Calculations on TmPtScO5 (space group C2/c) with r2SCAN yield a volume per atom of 11.8 A^3/atom. With r2SCAN, we obtain for Ti4MoNi3 (space group Cmmm) a volume per atom of 14.0 A^3/atom. With r2SCAN, we obtain for ThCuSbSe (space group P21/c) a volume per atom of 23.5 A^3/atom. With r²SCAN+U, we obtain for CrP2O7 (space group P-1) a volume per atom of 12.2 A^3/atom. With HSE06, we obtain for CrTc2O2F7 (space group C2/c) a volume per atom of 13.3 A^3/atom. Calculations on YHfGe2N5 (space group P-6m2) with r2SCAN yield a volume per atom of 13.5 A^3/atom. With r2SCAN, we obtain for Th3SeS2 (space group P-6m2) a volume per atom of 25.5 A^3/atom. With r²SCAN+rVV10, we obtain for CoAl2S4 (space group I-4) a volume per atom of 20.3 A^3/atom.